{"formula": "amorphous In-Ga oxide (In:Ga = 1:2)", "case": "In atom (neighbours O at 2.08, 2.08, 2.11, 2.12 and 2.24 Å; nearest metal Ga at 2.91 Å; 2.49 Å from the defect) at an O vacancy (charge +2; the missing O was bonded to 2 In and 1 Ga; nearest metals Ga at 2.2 Å, In at 2.5 Å, Ga at 2.5 Å, In at 2.9 Å and In at 3.5 Å)", "xc": "r2SCAN", "remark": "such values missed their lab check, which had only other elements; a learned potential made the glass; the sign means little, as η is near 1", "¹¹⁵In nuclear quadrupole coupling constant (C_Q) [MHz]": -206, "EFG tensor asymmetry": 0.92}
{"formula": "amorphous In-Zn mixed oxide with a molar In-to-Zn ratio of 5:1", "case": "In atom (bonded to 5 O; to 4 O without the defect; 3.12 Å from the defect) at interstitial H (charge -1; as H on metal; nearest metals Zn at 1.7 Å, In at 2.2 Å, In at 2.4 Å, Zn at 3.1 Å and In at 3.1 Å)", "xc": "HSE06 on r2SCAN geometries", "remark": "such values missed their lab check, which had only other elements; a learned potential made the glass; usually not the lowest form at this charge; includes a lasting rearrangement of the glass", "¹¹⁵In nuclear quadrupole coupling constant (C_Q) [MHz]": -59}
{"formula": "amorphous In-Ga mixed oxide with a molar In-to-Ga ratio of 2:1", "case": "In atom (with a share of the trapped electrons; neighbours O at 2.06, 2.08, 2.29, 2.29 and 2.55 Å; nearest metal In at 2.83 Å; 2.67 Å from the defect) at interstitial H (charge -1; as a hydroxyl; nearest metals Ga at 2.5 Å, In at 2.6 Å, In at 2.7 Å, Ga at 2.8 Å and In at 3.5 Å)", "xc": "LAK on r2SCAN geometries", "remark": "such values missed their lab check, which had only other elements; a learned potential made the glass; it may ionize in a larger cell; metals trap two of the electrons, and in HSE06 such forms are almost never as stable as charge +1", "¹¹⁵In nuclear quadrupole coupling constant (C_Q) [MHz]": 353, "EFG tensor asymmetry": 0.62}
{"formula": "amorphous In-Ga mixed oxide with a molar In-to-Ga ratio of 3:1", "case": "In atom (bonded to 6 O; 2.73 Å from the defect) at an O vacancy holding two H (charge +2; as one H on metal and a hydroxyl; the missing O was bonded to 3 In and 1 Ga; nearest metals In at 2.1 Å, Ga at 2.2 Å, In at 2.2 Å, In at 2.5 Å and In at 3.4 Å)", "xc": "r2SCAN", "remark": "such values missed their lab check, which had only other elements; a learned potential made the glass; the sign means little, as η is near 1", "¹¹⁵In nuclear quadrupole coupling constant (C_Q) [MHz]": 192, "EFG tensor asymmetry": 0.90}
{"formula": "amorphous In-Ga-Zn oxide (In:Ga:Zn = 3:1:1)", "case": "In atom (bonded to 5 O; to 6 O without the defect; 2.50 Å from the defect) at an O vacancy (charge +2; the missing O was bonded to 2 In, 1 Ga and 1 Zn; nearest metals Zn at 2.3 Å, In at 2.5 Å, In at 2.7 Å, Ga at 2.9 Å and In at 3.1 Å)", "xc": "LAK on r2SCAN geometries", "remark": "such values missed their lab check, which had only other elements; a learned potential made the glass", "¹¹⁵In nuclear quadrupole coupling constant (C_Q) [MHz]": 263}
{"formula": "amorphous In-Ga-Zn oxide (In:Ga:Zn = 2:1:1)", "case": "In atom (bonded to 6 O at 2.10 to 2.32 Å), defect-free, quenched sample 8", "xc": "HSE06 on r2SCAN geometries", "remark": "such values missed their lab check, which had only other elements; a learned potential made the glass", "¹¹⁵In nuclear quadrupole coupling constant (C_Q) [MHz]": 57}
{"formula": "amorphous In-Ga mixed oxide with a molar In-to-Ga ratio of 1:1", "case": "In atom (bonded to 5 O; 3.54 Å from the defect) at an O vacancy holding one H (charge -1; as H on metal; the missing O was bonded to 1 In and 2 Ga; nearest metals Ga at 1.7 Å, In at 2.0 Å, Ga at 3.0 Å, Ga at 3.5 Å and Ga at 3.5 Å)", "xc": "r2SCAN", "remark": "such values missed their lab check, which had only other elements; a learned potential made the glass; it may ionize in a larger cell; metals trap two of the electrons, and in HSE06 such forms are almost never as stable as charge +1; includes a lasting rearrangement of the glass", "¹¹⁵In nuclear quadrupole coupling constant (C_Q) [MHz]": -206, "EFG tensor asymmetry": 0.65}
{"formula": "amorphous oxide with a metal composition of In:Ga:Zn = 1:2:1", "case": "In atom (bonded to 5 O at 2.06 to 2.39 Å), defect-free, melt-quenched sample 6", "xc": "r2SCAN", "remark": "such values missed their lab check, which had only other elements; a learned potential made the glass", "¹¹⁵In nuclear quadrupole coupling constant (C_Q) [MHz]": -323, "EFG tensor asymmetry": 0.18}
{"formula": "amorphous In-Ga-Zn oxide (In:Ga:Zn = 2:1:2)", "case": "In atom (bonded to 5 O; 3.71 Å from the defect) at an O vacancy (charge +2; the missing O was bonded to 3 In; nearest metals In at 2.3 Å, In at 2.4 Å, In at 2.5 Å, Zn at 3.2 Å and In at 3.4 Å)", "xc": "r2SCAN", "remark": "such values missed their lab check, which had only other elements; a learned potential made the glass; includes a lasting rearrangement of the glass", "¹¹⁵In nuclear quadrupole coupling constant (C_Q) [MHz]": -153, "EFG tensor asymmetry": 0.81}
{"formula": "amorphous oxide with a metal composition of In:Ga:Zn = 2:3:1", "case": "In atom (neighbours O at 2.12, 2.14, 2.15, 2.19, 2.29 and 2.45 Å; nearest metal Ga at 3.16 Å; 2.88 Å from the defect) at interstitial H (charge +1; as a hydroxyl; nearest metals Ga at 2.5 Å, Zn at 2.6 Å, Zn at 2.8 Å, In at 2.9 Å and In at 2.9 Å)", "xc": "HSE06 on r2SCAN geometries", "remark": "such values missed their lab check, which had only other elements; a learned potential made the glass", "¹¹⁵In nuclear quadrupole coupling constant (C_Q) [MHz]": -185, "EFG tensor asymmetry": 0.78}
{"formula": "amorphous oxide with a metal composition of In:Ga:Zn = 3:2:1", "case": "In atom (bonded to 4 O; to 6 O without the defect; 3.59 Å from the defect) at an O vacancy holding two H (charge 0; as two H on metals; the missing O was bonded to 2 In and 2 Ga; nearest metals Ga at 1.6 Å, Ga at 1.9 Å, In at 2.9 Å, In at 3.4 Å and In at 3.5 Å)", "xc": "LAK on r2SCAN geometries", "remark": "such values missed their lab check, which had only other elements; a learned potential made the glass; includes a lasting rearrangement of the glass", "¹¹⁵In nuclear quadrupole coupling constant (C_Q) [MHz]": 247}
{"formula": "amorphous In-Ga oxide (In:Ga = 1:5)", "case": "In atom (bonded to 6 O at 2.12 to 2.30 Å), defect-free, quenched sample 8", "xc": "HSE06 on r2SCAN geometries", "remark": "such values missed their lab check, which had only other elements; a learned potential made the glass; the sign means little, as η is near 1", "¹¹⁵In nuclear quadrupole coupling constant (C_Q) [MHz]": 201}
{"formula": "amorphous In-Zn mixed oxide with a molar In-to-Zn ratio of 2:1", "case": "In atom (bonded to 5 O; to 6 O without the defect; 2.61 Å from the defect) at an O vacancy holding one H (charge +1; as H on metal; the missing O was bonded to 4 In; nearest metals In at 1.9 Å, In at 2.1 Å, In at 2.4 Å, In at 2.6 Å and In at 3.3 Å)", "xc": "LAK on r2SCAN geometries", "remark": "such values missed their lab check, which had only other elements; a learned potential made the glass; the sign means little, as η is near 1", "¹¹⁵In nuclear quadrupole coupling constant (C_Q) [MHz]": -200}
{"formula": "amorphous oxide with a metal composition of In:Ga:Zn = 10:1:1", "case": "In atom (bonded to 5 O; 3.46 Å from the defect) at an O vacancy (charge +2; the missing O was bonded to 3 In and 1 Ga; nearest metals Ga at 2.0 Å, In at 2.3 Å, In at 2.4 Å, In at 2.9 Å and In at 3.5 Å)", "xc": "HSE06 on r2SCAN geometries", "remark": "such values missed their lab check, which had only other elements; a learned potential made the glass; includes a lasting rearrangement of the glass", "¹¹⁵In nuclear quadrupole coupling constant (C_Q) [MHz]": -222}
{"formula": "amorphous oxide with a metal composition of In:Ga:Zn = 5:1:6", "case": "In atom (with a share of the trapped electrons; neighbours O at 2.13, 2.27, 2.27, 2.28 and 2.37 Å; nearest metal Zn at 2.94 Å; 2.2 Å from the defect) at an O vacancy (charge 0; the missing O was bonded to 3 In; nearest metals In at 1.5 Å, In at 2.2 Å, In at 2.6 Å, In at 3.5 Å and Zn at 3.5 Å)", "xc": "LAK on r2SCAN geometries", "remark": "such values missed their lab check, which had only other elements; a learned potential made the glass; includes a lasting rearrangement of the glass; the sign means little, as η is near 1", "¹¹⁵In nuclear quadrupole coupling constant (C_Q) [MHz]": -239, "EFG tensor asymmetry": 0.95}
{"formula": "amorphous In-Zn mixed oxide with a molar In-to-Zn ratio of 1:2", "case": "In atom (bonded to 6 O and 1 H; to 6 O without the defect; 1.91 Å from the defect) at interstitial H (charge -1; as H on metal; nearest metals Zn at 1.6 Å, In at 1.9 Å, Zn at 2.1 Å, Zn at 2.6 Å and Zn at 3.2 Å)", "xc": "LAK on r2SCAN geometries", "remark": "such values missed their lab check, which had only other elements; a learned potential made the glass; usually not the lowest form at this charge", "¹¹⁵In nuclear quadrupole coupling constant (C_Q) [MHz]": -171}
{"formula": "amorphous InGaZnO4 cooled from the melt at 3 K/ps", "case": "In atom (bonded to 5 O; 3.77 Å from the defect) at an O vacancy (charge +2; the missing O was bonded to 2 Ga and 2 Zn; nearest metals Ga at 2.1 Å, Zn at 2.2 Å, Zn at 2.3 Å, Ga at 2.4 Å and In at 3.4 Å)", "xc": "HSE06 on r2SCAN geometries", "remark": "such values missed their lab check, which had only other elements; a learned potential made the glass", "¹¹⁵In nuclear quadrupole coupling constant (C_Q) [MHz]": -269}
{"formula": "amorphous In2O3", "case": "In atom (bonded to 6 O at 2.15 to 2.38 Å) (the lower in coupling of 2 such), defect-free, quenched sample 5", "xc": "HSE06 on r2SCAN geometries", "remark": "such values missed their lab check, which had only other elements; a learned potential made the glass", "¹¹⁵In nuclear quadrupole coupling constant (C_Q) [MHz]": -185}
{"formula": "amorphous In-Zn mixed oxide with a molar In-to-Zn ratio of 1:1", "case": "In atom (bonded to 5 O at 2.04 to 2.33 Å), defect-free, melt-quenched sample 7", "xc": "r2SCAN", "remark": "such values missed their lab check, which had only other elements; a learned potential made the glass", "¹¹⁵In nuclear quadrupole coupling constant (C_Q) [MHz]": 237, "EFG tensor asymmetry": 0.57}
{"formula": "amorphous oxide with a metal composition of In:Ga:Zn = 4:1:1", "case": "In atom (bonded to 5 O and 1 H; to 6 O without the defect; 2.08 Å from the defect) at an O vacancy holding one H (charge +1; as H on metal; the missing O was bonded to 2 In, 1 Ga and 1 Zn; nearest metals Ga at 1.6 Å, Zn at 2.1 Å, In at 2.4 Å, In at 2.5 Å and Ga at 3.2 Å)", "xc": "HSE06 on r2SCAN geometries", "remark": "such values missed their lab check, which had only other elements; a learned potential made the glass", "¹¹⁵In nuclear quadrupole coupling constant (C_Q) [MHz]": -166}
{"formula": "amorphous In-Zn mixed oxide with a molar In-to-Zn ratio of 1:5", "case": "In atom (bonded to 5 O; to 6 O without the defect; 2.67 Å from the defect) at an O vacancy (charge +2; the missing O was bonded to 2 In and 2 Zn; nearest metals Zn at 2.3 Å, Zn at 2.4 Å, In at 2.4 Å, In at 2.7 Å and Zn at 2.9 Å)", "xc": "HSE06 on r2SCAN geometries", "remark": "such values missed their lab check, which had only other elements; a learned potential made the glass", "¹¹⁵In nuclear quadrupole coupling constant (C_Q) [MHz]": 289}